amorphous SiO2 surface at a coverage of 4.1 OH per nm², N atom (in C8H25MoN4; bonded to 2 C and Mo; one of 3 alike) of reacted Mo(NMe2)4 (turned into C8H25MoN4 (with H from the slab, on O)), coverage 0.69 × 10¹⁴ cm⁻² by HSE06 ΔSCF on r2SCAN+rVV10 geometries (remark: not checked against measurements; one small patch, and a learned potential made the glass; the surface is metastable, as it has a lower form; other products may be lower) => core-level N 1s binding-energy shift (relative to N bonded to 2 C and Mo in gaseous Mo(NMe2)4) -0.17 eV
low-density a-InGaZnO4 model with ρ = 5.53 g·cm⁻³, O atom (bonded to 1 In and 2 Ga; 2.86 Å from the defect) at interstitial H (charge +1; as a hydroxyl; nearest metals Ga at 2.4 Å, Ga at 2.5 Å, In at 2.7 Å, Ga at 2.8 Å and In at 3.5 Å) by DFT (r2SCAN) (remark: such values missed their lab check; a learned potential made the glass) => quadrupole coupling C_Q of ¹⁷O 5.44 MHz, field-gradient asymmetry η 0.53
Si at a (11-23)[1-100] STGB in hcp Ru, dopant on Ru site, 1.21 dopant atoms/nm² by LAK + Landauer transport (remark: the same calculation in r2SCAN missed its lab check on pure metals' clean boundaries; may not be converged) => specific resistance added to the clean boundary's 0.022 fΩ m², specific resistance 0.679 fΩ m², mean electron reflection probability 54.3 %, Landauer conductance per area 0.7998 ×10¹⁵ S/m²
monoclinic HfO2 (space group P21/c), H_i-Y_Hf pair, charge 0, atom: Hf with 7 O at 2.08 to 2.18 Å and 1 H at 2.34 Å, 2.3 Å from the defect by r2SCAN ΔSCF (remark: such values missed their lab check, which had only other elements; the frozen core may make Hf's shifts 10 to 20% too large) => core-level Hf 4f binding-energy shift (relative to the perfect crystal) 0.19 eV, initial-state part of the Hf 4f shift (relative to the perfect crystal) 0.18 eV, final-state (screening) part of the Hf 4f shift (relative to the perfect crystal) 0.01 eV